First-principles data

According to r2SCAN meta-GGA, the (001) facet of In3Mg4 in Immm (11.1 Å film) has an E_surf of 0.77 J/m2.
According to HSE06 hybrid DFT, the (11-20) facet of ZnCuNiY in R3m (4.1 Å film) (remark: doubtful: it includes the strain energy of another functional's geometry) has an E_surf of 1.28 J/m2.
According to SevenNet-l3i5 (machine-learned potential), the (101) facet of Ni4CaSb2 in I4/mcm (13.5 Å film) has an E_surf of 0.96 J/m2.
According to r2SCAN meta-GGA, the (100) surface of Zn4O3S in I-42m (11.9 Å film) has an E_surf of 1.74 J/m2.
According to WC, the (010) facet of Li2BrI in Cm (10.8 Å film) (remark: doubtful: it includes the strain energy of another functional's geometry) has an E_surf of 0.15 J/m2.
According to r2SCAN meta-GGA, the (100) surface of Ga4NPAs2 in I-42m (8.0 Å film) has an E_surf of 1.35 J/m2.
At the DFT-LDA level, the (101) facet of InRh2Ta2 in I4/mmm (9.3 Å film) (remark: doubtful: it includes the strain energy of another functional's geometry) shows an E_surf of 2.70 J/m2.
At the rSCAN level, the (010) facet of Al2GaAsSb2 in Cm (8.5 Å film) (remark: doubtful: it includes the strain energy of another functional's geometry) shows an E_surf of 0.64 J/m2.
According to vdW-DF-C09, the (010) facet of Ag2CaBa2S4 in C2/m (4.0 Å film) (remark: doubtful: it includes the strain energy of another functional's geometry) has an E_surf of 0.81 J/m2.
At the HSE06 hybrid DFT level, the (11-20) facet of AgYOSe in R-3m (9.9 Å film) shows an E_surf of 0.48 J/m2.
According to DFT-LDA, the (110) facet of RuZr5 in P4/mmm (9.2 Å film) (remark: doubtful: it includes the strain energy of another functional's geometry) has an E_surf of 1.91 J/m2.
At the rMS-RPBEl level, the (11-20) facet of AgSb3 in R-3m (12.6 Å film) (remark: doubtful: it includes the strain energy of another functional's geometry) shows an E_surf of 0.43 J/m2.
At the r2SCAN meta-GGA level, the (10-10) facet of V5Nb in P-3m1 (11.1 Å film) shows an E_surf of 2.78 J/m2.
At the DFT (PBEsol) level, the (111) facet of RhCa8 in Fm-3m (6.4 Å film) shows an E_surf of 0.43 J/m2.
According to HSE06 hybrid DFT, the (11-20) facet of Al2MoZr3N2 in P3m1 (4.8 Å film) (remark: doubtful: it includes the strain energy of another functional's geometry) has an E_surf of 1.85 J/m2.
According to r²SCAN+SOC, the (001) surface of HfPd2Au6 in C2/m (12.3 Å film) (remark: doubtful: it includes the strain energy of another functional's geometry) has an E_surf of 1.18 J/m2.
At the HSE06 hybrid DFT level, the (100) facet of HgPdCs2Cl6 in I4/mmm (14.8 Å film) shows an E_surf of 0.13 J/m2.
According to MACE-MPA-0 (machine-learned potential), the (100) facet of Al3In2P3As2 in Imm2 (8.1 Å film) has an E_surf of 0.62 J/m2.
At the r²SCAN+SOC level, the (100) facet of Al8Mo2W in C2/m (4.5 Å film) (remark: doubtful: it includes the strain energy of another functional's geometry) shows an E_surf of 2.24 J/m2.
At the r²SCAN+SOC level, the (10-10) facet of Sn2Ga3RhY3 in P-62m (12.4 Å film) (remark: doubtful: it includes the strain energy of another functional's geometry) shows an E_surf of 0.90 J/m2.
According to DFT (PBEsol), the (101) facet of Ni4Co2Zr in I4/mmm (3.7 Å film) has an E_surf of 2.63 J/m2.
According to SevenNet-0 (machine-learned potential), the (010) facet of BaTeI in Immm (6.5 Å film) has an E_surf of 0.08 J/m2.
At the HSE06 hybrid DFT level, the (111) facet of Ir3Ru in Pm-3m (6.6 Å film) (remark: doubtful: it includes the strain energy of another functional's geometry) shows an E_surf of 2.71 J/m2.
According to optB86b-vdW, the (100) facet of AlTiN in I-4m2 (8.3 Å film) (remark: doubtful: it includes the strain energy of another functional's geometry) has an E_surf of 1.31 J/m2.
According to DFT (PBEsol), the (001) facet of AlAu2 in Pnma (13.3 Å film) has an E_surf of 1.36 J/m2.
According to HSE06 hybrid DFT, the (010) surface of Ti4Ni2P3 in Amm2 (16.1 Å film) (remark: doubtful: it includes the strain energy of another functional's geometry) has an E_surf of 2.31 J/m2.
At the r2SCAN meta-GGA level, the (11-20) facet of Ti2NbSiC4 in P3m1 (6.5 Å film) shows an E_surf of 1.99 J/m2.
According to HSE06 hybrid DFT, the (10-11) surface of KRuO3 in R-3m (17.9 Å film) (remark: doubtful: it includes the strain energy of another functional's geometry) has an E_surf of 0.15 J/m2.
According to CHGNet 0.3.0 (machine-learned potential), the (10-11) surface of hcp Ni in P63/mmc (9.4 Å film) has an E_surf of 1.87 J/m2. When Ni (Fm-3m) is measured, the mean surface energy is 1.86 J/m² (in ultra high vacuum or helium).
At the r2SCAN meta-GGA level, the (11-20) facet of CoIr2Ru2 in R3m (9.3 Å film) (remark: doubtful) shows an E_surf of 2.95 J/m2.
At the BEEF-vdW level, the (100) facet of CoGe in Pnma (8.0 Å film) (remark: doubtful: it includes the strain energy of another functional's geometry) shows an E_surf of 2.01 J/m2.
According to GAM, the (010) facet of RhNb in P21/m (9.1 Å film) (remark: doubtful: it includes the strain energy of another functional's geometry) has an E_surf of 2.50 J/m2.